DFT results

PET-MAD-S 1.6 (machine-learned potential) predicts that Sr₃TiMoO₈ [R3m, No. 160] has a frequency of the highest optical mode at Γ in the computed cell of 932.0 1/cm.

DFT (PBE) predicts that ordered Sn₀.₅Si₀.₅C [P4̄m2, No. 115] has a frequency of the highest optical mode at Γ in the computed cell of 697.1 1/cm and a mixing enthalpy with respect to F4̄3m SiC and F4̄3m SnC of 110.2 meV atom⁻¹.

DFT (PBEsol) gives geikielite (MgTiO3) [R-3] a frequency of the highest optical mode at Γ in the computed cell of 703.4 1/cm.

GFN1-xTB (tight binding) gives Si2SnGe [P31m] a frequency of the highest optical mode at Γ in the computed cell of 423.4 1/cm and a mixing enthalpy with respect to P6̄m2 SiGe and P6̄m2 SiSn of -133.8 meV atom⁻¹.

SevenNet-0 (machine-learned potential) gives CsRbScInF6 [F-43m] a frequency of the highest optical mode at Γ in the computed cell of 486.1 1/cm.

GFN1-xTB (tight binding) gives ordered Ga₀.₂₅Al₀.₇₅P₀.₂₅Sb₀.₂₅As₀.₅ [Pm, No. 6] a frequency of the highest optical mode at Γ in the computed cell of 412.1 1/cm.

DFT (PBEsol) predicts that ZnGeN2 [R-3m] has a frequency of the highest optical mode at Γ in the computed cell of 626.8 1/cm.

PET-OMAD-S+D3(BJ) (machine-learned potential) gives Al2PSb [Pmn21] a frequency of the highest optical mode at Γ in the computed cell of 426.8 1/cm.

DFT (PBEsol) gives ordered Hf₀.₇₅Ti₀.₂₅O₂ [Immm, No. 71] a frequency of the highest optical mode at Γ in the computed cell of 804.1 1/cm and a mixing enthalpy with respect to P42/mnm TiO₂ and P42/mnm HfO₂ of 17.76 meV atom⁻¹.

RPBE gives Cd₃Hg₃S₃Te₂Se [P31m, No. 157] a frequency of the highest optical mode at Γ in the computed cell of 239.1 1/cm.

DFT (PBEsol) predicts that ordered HgTe₀.₂₅Se₀.₇₅ [P4̄3m, No. 215] has a frequency of the highest optical mode at Γ in the computed cell of 163.3 1/cm and a mixing enthalpy with respect to F4̄3m HgTe and F4̄3m HgSe of 7.761 meV atom⁻¹.

MACE-MPA-0 (machine-learned potential) predicts that ordered ZrSi₁.₅Ge₂.₅ [I4̄m2, No. 119] (remark: doubtful: it relaxed to a cell whose proportions differ from the given one's by over 8%) has a frequency of the highest optical mode at Γ in the computed cell of 322.6 1/cm.